DFT results

| Compound | Space group | Theory | Calculated band gap [eV] |
|---|---|---|---|
| Bi2InS4I | C2/m | HSE06 | 2.07 |